| Compound | Theory | Remark | εs |
|---|---|---|---|
| amorphous (SiO2)0.825(GeO2)0.144(P2O5)0.031 | r2SCAN | a learned potential made the glass | 4.04 |